Computed values

LaTa2Si2C in P4/mmm, tetragonal
functional: vdW-DF2
ΔE_f: -0.5 eV per atom

titanium vanadium platinum silicide (Ti3VPt2Si3) in P3m1, trigonal
functional: MACE-MPA-0 (machine-learned potential)
ΔE_f: -0.2 eV per atom

NiCo2Ir2ZnGa2 in P4mm, tetragonal
functional: r2SCAN
ΔE_f: -0.2 eV per atom

Hf3PAs in Cmcm, orthorhombic
functional: SevenNet-l3i5 (machine-learned potential)
remark: doubtful: it relaxed to a cell whose proportions differ from the given one's by over 8%
ΔE_f: -0.9 eV per atom

ordered Hf0.25Zr0.5Ti0.25O2 in I4/mmm, tetragonal
functional: LAK
remark: doubtful: it includes the strain energy of another functional's geometry
ΔE_f: -3.6 eV per atom

Nb-Pt-Pd compound Nb2PtPd3 in Pmm2, orthorhombic
functional: r2SCAN
ΔE_f: -0.5 eV per atom

niobium arsenide (Nb3As2) in P4/m, tetragonal
functional: r2SCAN
ΔE_f: -0.7 eV per atom

LiIBr2 in R-3m
functional: PBEsol
ΔE_f: -1.0 eV per atom

ordered In0.8Ga0.2As0.2Sb0.8 in Imm2, orthorhombic
functional: PET-OMat-S (machine-learned potential)
ΔE_f: -0.1 eV per atom

cesium barium phosphide (CsBaP) in P4/nmm, tetragonal
functional: r2SCAN
ΔE_f: -0.9 eV per atom

ordered Ba0.5Sr0.5AgTeF in P4mm, tetragonal
functional: PBEsol
ΔE_f: -1.9 eV per atom

ordered Hf0.5Ti0.5WSi in Amm2, orthorhombic
functional: MACE-MPA-0 (machine-learned potential)
ΔE_f: -0.2 eV per atom